transition-state theory with Eckart tunneling on ωB97M-V//ωB97X-D3(BJ) predicts that the gas-phase protolysis Ir(acac)(CO)2 + HN(CH3)2 → Ir(N(CH3)2)(CO)2 + Hacac (Hacac: acetylacetone (enol), acac: acetylacetonate) (remark: this method missed its lab check on rates; a lower saddle may exist) has a log10 of the per-collision reaction probability at 100 °C in the high-pressure limit of -19.0, a log10 of the per-collision reaction probability at 200 °C in the high-pressure limit of -16.1, a log10 of the per-collision reaction probability at 300 °C in the high-pressure limit of -14.3 and a log10 of the per-collision reaction probability at 400 °C in the high-pressure limit of -12.9.
transition-state theory on r²SCAN+rVV10 gives the reaction O-H* + Hf(OiPr)4 → O-Hf(OiPr)3* + iPrOH (Hf(OiPr)4 = tetraisopropoxohafnium) on amorphous WO3, OH coverage 4.1 nm⁻² (native WOx model) (cell footprint 1.46 nm², gas pressure set to 10 Pa) (remark: this method missed its lab check on sticking probabilities; an upper limit; no saddle was found; one patch of a glass that a learned potential made) a log10 of the reactive uptake coefficient at 250 °C of 0.0.
transition-state theory with Eckart tunneling on ωB97M-V//ωB97X-D3(BJ) predicts that the gas-phase protolysis SiH2I2 + HCl → SiHClI2 + H2 (remark: this method missed its lab check on rates) has a log10 of the per-collision reaction probability at 100 °C in the high-pressure limit of -25.7, a log10 of the per-collision reaction probability at 200 °C in the high-pressure limit of -21.0, a log10 of the per-collision reaction probability at 300 °C in the high-pressure limit of -18.0 and a log10 of the per-collision reaction probability at 400 °C in the high-pressure limit of -15.8.
transition-state theory with Eckart tunneling on ωB97M-V//ωB97X-D3(BJ) gives the gas-phase addition Mo((CH3)3CN)2(N(CH3)2)2 + NH3 → Mo((CH3)3CNH)((CH3)3CN)(N(CH3)2)2(NH2) (remark: not checked against measurements; may be far slower at low pressure) a log10 of the per-collision reaction probability at 100 °C in the high-pressure limit of -20.2, a log10 of the per-collision reaction probability at 200 °C in the high-pressure limit of -17.2, a log10 of the per-collision reaction probability at 300 °C in the high-pressure limit of -15.2 and a log10 of the per-collision reaction probability at 400 °C in the high-pressure limit of -13.7.
transition-state theory with Eckart tunneling on ωB97M-V//ωB97X-D3(BJ) (ωB97X-V for some structures) predicts that the gas-phase reaction Ru(cymene) + Si(NH2)4 → RuH(NHSi(NH2)3)(cymene) (second reactant: a molecular model of an amino group; surface modeled: silicon nitride; cymene: p-cymene) (remark: not checked against measurements; another of the model's groups binds in the highest saddle, which may lie too low; needs a change of spin, so may be far slower; overstated, as the saddle lies below the reactants) has a log10 P_rxn (per collision, singlet channel, T = 100 °C, high-pressure limit) of 0.0, a log10 P_rxn (per collision, singlet channel, T = 200 °C, high-pressure limit) of 0.0, a log10 P_rxn (per collision, singlet channel, T = 300 °C, high-pressure limit) of -0.4 and a log10 P_rxn (per collision, singlet channel, T = 400 °C, high-pressure limit) of -1.3.
transition-state theory on optB88-vdW//r²SCAN+rVV10 gives the reaction Mo(NMe2)4 → C8H23MoN4* + H* (by C-H scission; Mo(NMe2)4 = tetrakis(dimethylamido)molybdenum) at a full inhibitor layer of bis(dimethylamino)dimethylsilane (bound by SiMe2(NMe2)2 → SiC6H17N2* + ½ H2; 2.0 per nm²) on bare Mo(110) (1.54 nm² cell, gas at 10 Pa) (remark: not checked against measurements; the inhibitors move aside, over an unknown barrier; with estimated vibrations) a log10 of the reactive uptake coefficient at 250 °C of -17.6.
transition-state theory on r²SCAN+rVV10 gives the reaction Ru(chd)(CO)3 → C9H7O3Ru* + H* (by C-H scission, on the surface's metal atoms; Ru(chd)(CO)3 = tricarbonyl(1,3-cyclohexadiene)ruthenium) at a full inhibitor layer of acetylacetone (enol) (bound by Hacac → C5H7O2* + ½ H2; 3.4 per nm²), less one molecule per cell, on clean TiN(100) surface (cell footprint 1.78 nm², gas pressure set to 10 Pa) (remark: not checked against measurements; from a constrained structure, not a true saddle; with estimated vibrations) a log10 of the reactive uptake coefficient at 250 °C of -19.3.
transition-state theory with Eckart tunneling on ωB97M-V//ωB97X-D3(BJ) predicts that the gas-phase protolysis Pt(MeCp)(CH3)3 + HI → Pt(MeCp)(CH3)2I + CH4 (remark: this method missed its lab check on rates) has a log10 of the per-collision reaction probability at 100 °C in the high-pressure limit of -17.2, a log10 of the per-collision reaction probability at 200 °C in the high-pressure limit of -14.7, a log10 of the per-collision reaction probability at 300 °C in the high-pressure limit of -12.9 and a log10 of the per-collision reaction probability at 400 °C in the high-pressure limit of -11.7.
transition-state theory with Eckart tunneling on ωB97M-V//ωB97X-D3(BJ) gives the gas-phase reaction Si(CH3)3(N(CH3)2) + cyclo[CH2SiH2CH2SiH2] → Si(CH3)3(CH2SiH2CH2SiH2N(CH3)2) (second reactant: a molecular model of a carbosilane ring of two Si; surface modeled: a low-k organosilicate) (remark: not checked against measurements) a log10 of the per-collision reaction probability at 100 °C in the high-pressure limit of -26.6, a log10 of the per-collision reaction probability at 200 °C in the high-pressure limit of -22.6, a log10 of the per-collision reaction probability at 300 °C in the high-pressure limit of -19.9 and a log10 of the per-collision reaction probability at 400 °C in the high-pressure limit of -18.1.
transition-state theory with Eckart tunneling on ωB97M-V//ωB97X-D3(BJ) gives the gas-phase ligand exchange Cu(acac)2 + AlH(CH3)2 → CuH(acac) + Al(acac)(CH3)2 (acac: acetylacetonate) (remark: not checked against measurements; in ωB97M-V at 300 °C it's limited by collisions, so only an upper bound; overstated, as the saddle lies below the reactants) a log10 of the per-collision reaction probability at 100 °C in the high-pressure limit of 0.0, a log10 of the per-collision reaction probability at 200 °C in the high-pressure limit of 0.0, a log10 of the per-collision reaction probability at 300 °C in the high-pressure limit of 0.0 and a log10 of the per-collision reaction probability at 400 °C in the high-pressure limit of 0.0.
transition-state theory with Eckart tunneling on ωB97M-V//ωB97X-D3(BJ) gives the gas-phase reaction HfCpCl3 + SiH(OSiH3)3 → Hf(Si(OSiH3)3)Cl3 + CpH (second reactant: a molecular model of a hydride; surface modeled: silica) (remark: not checked against measurements; another of the model's groups binds in the highest saddle, which may lie too low) a log10 of the per-collision reaction probability at 100 °C in the high-pressure limit of -40.2, a log10 of the per-collision reaction probability at 200 °C in the high-pressure limit of -33.3, a log10 of the per-collision reaction probability at 300 °C in the high-pressure limit of -28.7 and a log10 of the per-collision reaction probability at 400 °C in the high-pressure limit of -25.5.
transition-state theory on r²SCAN+rVV10 gives the reaction [C5H7O2]* + Ru(EtCp)2 → EtCp* + [C5H7O2]Ru(EtCp)* (Ru(EtCp)2 = bis(ethylcyclopentadienyl)ruthenium) at a full inhibitor layer of acetylacetone (enol) (bound by Hacac + OH* → C5H7O2* + H2O; 3.6 per nm²) on a-Al2O3 (7.2 OH/nm²) (cell footprint 1.11 nm², gas pressure set to 10 Pa) (remark: not checked against measurements; a surface atom is drawn up, over an unknown barrier; from a constrained structure, not a true saddle; one patch of a glass that a learned potential made; the slab has a lower form; with estimated vibrations) a log10 of the reactive uptake coefficient at 250 °C of -42.0.
transition-state theory with Eckart tunneling on ωB97M-V//ωB97X-D3(BJ) predicts that the bimolecular oxidative-addition reaction between Ru(CO)4(g) and CH3CH2I(g) producing Ru(C2H5)I(CO)4(g) (remark: this method missed its lab check on rates; may be far slower at low pressure; backside and radical paths weren't searched) has a log10 of the per-collision reaction probability at 100 °C in the high-pressure limit of -14.4, a log10 of the per-collision reaction probability at 200 °C in the high-pressure limit of -12.6, a log10 of the per-collision reaction probability at 300 °C in the high-pressure limit of -11.5 and a log10 of the per-collision reaction probability at 400 °C in the high-pressure limit of -10.6.
transition-state theory with Eckart tunneling on ωB97M-V//ωB97X-D3(BJ) gives the vapor-phase ligand metathesis of SiCl(CH3)3 with SiH2Cl2 giving SiCl2(CH3)2 and SiH2ClCH3 (remark: not checked against measurements) a log10 of the per-collision reaction probability at 100 °C in the high-pressure limit of -38.5, a log10 of the per-collision reaction probability at 200 °C in the high-pressure limit of -31.7, a log10 of the per-collision reaction probability at 300 °C in the high-pressure limit of -27.3 and a log10 of the per-collision reaction probability at 400 °C in the high-pressure limit of -24.1.
transition-state theory with Eckart tunneling on ωB97M-V//ωB97X-D3(BJ) predicts that the homogeneous gas-phase protolytic reaction between TaBr5 and HI producing TaBr4I and HBr (remark: this method missed its lab check on rates) has a log10 of the per-collision reaction probability at 100 °C in the high-pressure limit of -8.0, a log10 of the per-collision reaction probability at 200 °C in the high-pressure limit of -7.1, a log10 of the per-collision reaction probability at 300 °C in the high-pressure limit of -6.6 and a log10 of the per-collision reaction probability at 400 °C in the high-pressure limit of -6.1.
transition-state theory with Eckart tunneling on ωB97M-V//ωB97X-D3(BJ) gives the gas-phase oxidative addition Rh(C2H4)Cp + CH3CH2I → Rh(C2H4)(C2H5)CpI (remark: this method missed its lab check on rates; may be far slower at low pressure; backside and radical paths weren't searched) a log10 of the per-collision reaction probability at 100 °C in the high-pressure limit of -8.2, a log10 of the per-collision reaction probability at 200 °C in the high-pressure limit of -7.7, a log10 of the per-collision reaction probability at 300 °C in the high-pressure limit of -7.4 and a log10 of the per-collision reaction probability at 400 °C in the high-pressure limit of -7.1.
transition-state theory on HSE06-D3(BJ)//r²SCAN+rVV10 gives the reaction N-H* + MoCl5 → N-MoCl4* + HCl at a full inhibitor layer of pinacolborane (bound by HBpin + H* → BC6H12O2* + H2; 1.7 per nm²) on amorphous Si3N4 with surface densities of 4.3 NH2 and 4.3 NH per nm² (cell footprint 1.16 nm², gas pressure set to 10 Pa) (remark: not checked against measurements; its edge-sharing tetrahedra may be unusually reactive; one patch of a glass that a learned potential made; the slab has a lower form; with estimated vibrations) a log10 of the reactive uptake coefficient at 400 °C of -6.1.
transition-state theory with Eckart tunneling on ωB97M-V//ωB97X-D3(BJ) predicts that the gas-phase oxidative addition Ru(C2H5)Cp(CO) + CH3OH → RuH(C2H5)(CH3O)Cp(CO) (remark: this method missed its lab check on rates; may be far slower at low pressure) has a log10 of the per-collision reaction probability at 100 °C in the high-pressure limit of -19.0, a log10 of the per-collision reaction probability at 200 °C in the high-pressure limit of -16.2, a log10 of the per-collision reaction probability at 300 °C in the high-pressure limit of -14.3 and a log10 of the per-collision reaction probability at 400 °C in the high-pressure limit of -12.9.
transition-state theory with Eckart tunneling on ωB97M-V//ωB97X-D3(BJ) gives the gas-phase silylation reaction MoO2F2 + SiH2Cl2 → MoO2(SiHCl2)F + HF (remark: not checked against measurements) a log10 of the per-collision reaction probability at 100 °C in the high-pressure limit of -29.6, a log10 of the per-collision reaction probability at 200 °C in the high-pressure limit of -24.4, a log10 of the per-collision reaction probability at 300 °C in the high-pressure limit of -21.0 and a log10 of the per-collision reaction probability at 400 °C in the high-pressure limit of -18.6.
transition-state theory with Eckart tunneling on ωB97M-V//ωB97X-D3(BJ) predicts that the gas-phase protolysis SiHCl3 + HN(CH3)2 → SiHCl2N(CH3)2 + HCl (remark: this method missed its lab check on rates) has a log10 of the per-collision reaction probability at 100 °C in the high-pressure limit of -7.8, a log10 of the per-collision reaction probability at 200 °C in the high-pressure limit of -7.4, a log10 of the per-collision reaction probability at 300 °C in the high-pressure limit of -7.0 and a log10 of the per-collision reaction probability at 400 °C in the high-pressure limit of -6.8.
transition-state theory with Eckart tunneling on ωB97M-V//ωB97X-D3(BJ) gives the O-atom transfer Co(CO)3(g) + N2O(g) → CoO(CO)3(g) + N2(g) (remark: this method missed its lab check on rates; spin-contaminated; needs a change of spin, so may be far slower) a log10 of the reaction probability per collision (100 °C, doublet path, high-pressure limit) of -13.2, a log10 of the reaction probability per collision (200 °C, doublet path, high-pressure limit) of -11.1, a log10 of the reaction probability per collision (300 °C, doublet path, high-pressure limit) of -9.7 and a log10 of the reaction probability per collision (400 °C, doublet path, high-pressure limit) of -8.7.
transition-state theory on optB88-vdW//r²SCAN+rVV10 gives the reaction [C2H3O2]* + TiCl4 → Cl* + [C2H3O2]TiCl3* at a full inhibitor layer of acetic acid (bound by AcOH → C2H3O2* + ½ H2; 7.6 per nm²) on clean Ru(0001) surface (cell footprint 1.57 nm², gas pressure set to 10 Pa) (remark: not checked against measurements; with estimated vibrations) a log10 of the reactive uptake coefficient at 250 °C of -17.1.
transition-state theory on rev-vdW-DF2//r²SCAN+rVV10 gives the reaction [C4H10O3P]* + Ru(PhEt)(Et-chd) → [C4H10O3P]Ru(PhEt)* + Et-chd (Ru(PhEt)(Et-chd) = (1-ethyl-1,4-cyclohexadiene)(ethylbenzene)ruthenium) at a full inhibitor layer of butylphosphonic acid (bound by BuPO3H2 + OH* → PC4H10O3* + H2O; 3.4 per nm²) on a-SiO2 (4.1 OH/nm²) (cell footprint 1.45 nm², gas pressure set to 10 Pa) (remark: not checked against measurements; no saddle was found; one patch of a glass that a learned potential made; the products lie above the transition state; the slab has a lower form; with estimated vibrations) a log10 of the reactive uptake coefficient at 250 °C of -27.8.
transition-state theory with Eckart tunneling on ωB97M-V//ωB97X-D3(BJ) predicts that the vapor-phase ligand metathesis of WCl6 with SiH2I2 giving WCl5I and SiH2ClI (remark: not checked against measurements) has a log10 of the per-collision reaction probability at 100 °C in the high-pressure limit of -24.8, a log10 of the per-collision reaction probability at 200 °C in the high-pressure limit of -20.8, a log10 of the per-collision reaction probability at 300 °C in the high-pressure limit of -18.1 and a log10 of the per-collision reaction probability at 400 °C in the high-pressure limit of -16.2.
transition-state theory with Eckart tunneling on ωB97M-V//ωB97X-D3(BJ) gives the gas-phase silylation Ir(acac)(cod) + Si2H6 → Ir(SiH3)(cod) + SiH3OC(CH3)(CHC(CH3)(O)) (acac: acetylacetonate, cod: 1,5-cyclooctadiene) (remark: not checked against measurements; a far lower saddle may exist) a log10 of the per-collision reaction probability at 100 °C in the high-pressure limit of -14.3, a log10 of the per-collision reaction probability at 200 °C in the high-pressure limit of -11.4, a log10 of the per-collision reaction probability at 300 °C in the high-pressure limit of -10.3 and a log10 of the per-collision reaction probability at 400 °C in the high-pressure limit of -9.6.
transition-state theory with Eckart tunneling on ωB97M-V//ωB97X-D3(BJ) gives the gas-phase insertion SiCl(CH3)3 + SiH2 → CH3SiH2SiCl(CH3)CH3 (remark: this method missed its lab check on rates; may be far slower at low pressure) a log10 of the per-collision reaction probability at 100 °C in the high-pressure limit of -10.5, a log10 of the per-collision reaction probability at 200 °C in the high-pressure limit of -9.3, a log10 of the per-collision reaction probability at 300 °C in the high-pressure limit of -8.6 and a log10 of the per-collision reaction probability at 400 °C in the high-pressure limit of -8.0.
transition-state theory with Eckart tunneling on ωB97M-V//ωB97X-D3(BJ) predicts that the addition MoO2Cl2(g) + BCl3(g) → MoO(BCl2O)Cl3(g) (remark: not checked against measurements; part of the path wasn't followed, so the barrier may be higher; may be far slower at low pressure) has a log10 of the per-collision reaction probability at 100 °C in the high-pressure limit of -7.3, a log10 of the per-collision reaction probability at 200 °C in the high-pressure limit of -7.0, a log10 of the per-collision reaction probability at 300 °C in the high-pressure limit of -6.8 and a log10 of the per-collision reaction probability at 400 °C in the high-pressure limit of -6.6.
transition-state theory with Eckart tunneling on ωB97M-V//ωB97X-D3(BJ) predicts that the vapor-phase ligand metathesis of SiF4 with Al(C2H5)3 giving SiF3CH2CH3 and Al(C2H5)2F (remark: not checked against measurements) has a log10 of the per-collision reaction probability at 100 °C in the high-pressure limit of -10.1, a log10 of the per-collision reaction probability at 200 °C in the high-pressure limit of -9.2, a log10 of the per-collision reaction probability at 300 °C in the high-pressure limit of -8.6 and a log10 of the per-collision reaction probability at 400 °C in the high-pressure limit of -8.2.
transition-state theory on HSE06-D3(BJ)//r²SCAN+rVV10 gives the reaction Ru(PhEt)(Et-chd) → Ru(PhEt)* + Et-chd (Ru(PhEt)(Et-chd) = (1-ethyl-1,4-cyclohexadiene)(ethylbenzene)ruthenium) on AlN(0001) surface terminated by NH2 on three quarters of the top Al and by NH3 on the remaining quarter (cell footprint 1.00 nm², gas pressure set to 10 Pa) (remark: r2SCAN+rVV10 missed its lab check on sticking probabilities; a lower path may exist; an upper limit; from a constrained structure, not a true saddle; the polar slab has an unscreened field; with estimated vibrations) a log10 of the reactive uptake coefficient at 250 °C of -20.1.
transition-state theory with Eckart tunneling on ωB97M-V//ωB97X-D3(BJ) predicts that the gas-phase reaction Si(CH3)3(OCH3) + cyclo[CH2SiH2CH2SiH2] → Si(CH3)3(CH2SiH2CH2SiH2OCH3) (second reactant: a molecular model of a carbosilane ring of two Si; surface modeled: a low-k organosilicate) (remark: not checked against measurements) has a log10 of the per-collision reaction probability at 100 °C in the high-pressure limit of -29.4, a log10 of the per-collision reaction probability at 200 °C in the high-pressure limit of -24.6, a log10 of the per-collision reaction probability at 300 °C in the high-pressure limit of -21.6 and a log10 of the per-collision reaction probability at 400 °C in the high-pressure limit of -19.4.
transition-state theory on optB88-vdW//r²SCAN+rVV10 gives the reaction [C4H10O3P]H* + MoCl5 → [C4H10O3P]MoCl4* + HCl at a full inhibitor layer of butylphosphonic acid (bound by BuPO3H2 → PC4H10O3* + ½ H2; 5.4 per nm²) on bare W(110) (1.48 nm² cell, gas at 10 Pa) (remark: not checked against measurements; each molecule is taken to wait as the bound ion; from a constrained structure, not a true saddle; with estimated vibrations) a log10 of the reactive uptake coefficient at 400 °C of -11.7.
transition-state theory with Eckart tunneling on ωB97M-V//ωB97X-D3(BJ) predicts that the gas-phase silylation MoH2Cp2 + SiH2Cl2 → MoH(SiHCl2)Cp2 + H2 (remark: not checked against measurements) has a log10 of the per-collision reaction probability at 100 °C in the high-pressure limit of -27.2, a log10 of the per-collision reaction probability at 200 °C in the high-pressure limit of -22.4, a log10 of the per-collision reaction probability at 300 °C in the high-pressure limit of -19.2 and a log10 of the per-collision reaction probability at 400 °C in the high-pressure limit of -16.9.